Simulation summary

At the DFT-r2SCAN level, monoclinic Sc5CS5 (C2/m) shows a real part ε1 of the complex permittivity for 633 nm light of 9.2 and a dielectric loss factor ε″ at 633 nm wavelength of 2.9. According to DFT-r2SCAN, orthorhombic La2Pd2In (Immm) has a real part ε1 of the complex permittivity for 633 nm light of -3.8 and a dielectric loss factor ε″ at 633 nm wavelength of 16. According to DFT-r2SCAN, monoclinic BaAuSn2 (C2/c) has a real part ε1 of the complex permittivity for 633 nm light of 2.0 and a dielectric loss factor ε″ at 633 nm wavelength of 21. At the DFT-r2SCAN level, tetragonal Ca2MgSnN (P4/mmm) shows a real part ε1 of the complex permittivity for 633 nm light of 7.7 and a dielectric loss factor ε″ at 633 nm wavelength of 3.0. At the DFT-r2SCAN level, hexagonal CaAu9Bi2 (P63/mmc) shows a real part ε1 of the complex permittivity for 633 nm light of -2.5 and a dielectric loss factor ε″ at 633 nm wavelength of 21. At the DFT-r2SCAN level, tetragonal Zr2TiAgN (P4/mmm) shows a real part ε1 of the complex permittivity for 633 nm light of 2.8 and a dielectric loss factor ε″ at 633 nm wavelength of 20. According to DFT-r2SCAN, cubic ZrNiRhIn (F-43m) has a real part ε1 of the complex permittivity for 633 nm light of 7.8 and a dielectric loss factor ε″ at 633 nm wavelength of 11. According to DFT-r2SCAN, orthorhombic SrTaO3 (Imma) has a real part ε1 of the complex permittivity for 633 nm light of -1.6 and a dielectric loss factor ε″ at 633 nm wavelength of 0.46. According to DFT-r2SCAN, SrCuZn3 (Cmcm) has a real part ε1 of the complex permittivity for 633 nm light of -17 and a dielectric loss factor ε″ at 633 nm wavelength of 15. According to DFT-r2SCAN, orthorhombic V2Ru5Ge (Pbam) has a real part ε1 of the complex permittivity for 633 nm light of 9.8 and a dielectric loss factor ε″ at 633 nm wavelength of 51. According to DFT-r2SCAN, Ba2Mg5Zn5 (Pmmm) has a real part ε1 of the complex permittivity for 633 nm light of -11 and a dielectric loss factor ε″ at 633 nm wavelength of 15. At the DFT-r2SCAN level, rhombohedral SrAu6Ge3 (R3) shows a real part ε1 of the complex permittivity for 633 nm light of -1.0 and a dielectric loss factor ε″ at 633 nm wavelength of 23. According to DFT-r2SCAN, tetragonal AgAu6 (P4/mmm) has a real part ε1 of the complex permittivity for 633 nm light of -13 and a dielectric loss factor ε″ at 633 nm wavelength of 7.7. At the DFT-r2SCAN level, tetragonal Hf2CrPd (P4/mmm) shows a real part ε1 of the complex permittivity for 633 nm light of -1.5 and a dielectric loss factor ε″ at 633 nm wavelength of 21. According to DFT-r2SCAN, orthorhombic BaSrSi2 (Pmc21) has a real part ε1 of the complex permittivity for 633 nm light of 7.7 and a dielectric loss factor ε″ at 633 nm wavelength of 14. At the DFT-r2SCAN level, IrBe2 (Cmcm) shows a real part ε1 of the complex permittivity for 633 nm light of 4.2 and a dielectric loss factor ε″ at 633 nm wavelength of 15. At the DFT-r2SCAN level, YCuBC (P4/nmm) shows a real part ε1 of the complex permittivity for 633 nm light of -0.89 and a dielectric loss factor ε″ at 633 nm wavelength of 15. According to DFT-r2SCAN, tetragonal Ti2CoNi9 (P4/mmm) has a real part ε1 of the complex permittivity for 633 nm light of -4.8 and a dielectric loss factor ε″ at 633 nm wavelength of 35. According to DFT-r2SCAN, rhombohedral BaNiIr2 (R-3m) has a real part ε1 of the complex permittivity for 633 nm light of -2.8 and a dielectric loss factor ε″ at 633 nm wavelength of 16. At the DFT-r2SCAN level, monoclinic Ca3Cu3Ge (C2/m) shows a real part ε1 of the complex permittivity for 633 nm light of -5.2 and a dielectric loss factor ε″ at 633 nm wavelength of 13. According to DFT-r2SCAN, orthorhombic TiNi2Cu2 (Immm) has a real part ε1 of the complex permittivity for 633 nm light of 3.4 and a dielectric loss factor ε″ at 633 nm wavelength of 25. At the DFT-r2SCAN level, orthorhombic LaNiCuIn5 (Imm2) shows a real part ε1 of the complex permittivity for 633 nm light of -4.6 and a dielectric loss factor ε″ at 633 nm wavelength of 26. At the DFT-r2SCAN level, Nb14RuPd (Cmmm) shows a real part ε1 of the complex permittivity for 633 nm light of -11 and a dielectric loss factor ε″ at 633 nm wavelength of 28. According to DFT-r2SCAN, IrCuGa3 (C2/m) has a real part ε1 of the complex permittivity for 633 nm light of 4.1 and a dielectric loss factor ε″ at 633 nm wavelength of 19.